Calculated properties

4-layer stack of BN in Ab Bc Cb Bc stacking, registry given bottom first, anions in caps / LDA (remark: not checked against measurements) / energy of the valence band top measured from the vacuum level above -5.986 eV / CBM vs. vacuum (top surface) -2.013 eV
1L-GeSe in the SnS-type phase, -2% zigzag strain, transverse lattice parameter fixed, optimized from a polar starting geometry / LDA (remark: not checked against measurements) / energy of the valence band top measured from the vacuum level above -4.172 eV / CBM vs. vacuum (top surface) -3.660 eV
PtSe₂ on ZrS₂ (antiparallel heterobilayer, AbC AcB stacking), stacking sequence read from the bottom up, capital letters denote anions, lattice-matched by strain / LDA (remark: not checked against measurements) / energy of the valence band top measured from the vacuum level above -5.781 eV / CBM vs. vacuum (top surface) -5.488 eV
α-In₂Se₃-structured In₂S₃ single layer, relaxed from a polar start, fourfold metal below and sixfold above / r2SCAN+rVV10 (remark: not checked against measurements; another form is lower than the polar one) / valence band edge position EV relative to E_vac above the slab (at 0.25 of the path from Γ to M) -7.410 eV / conduction band minimum at Γ relative to the top vacuum level -5.789 eV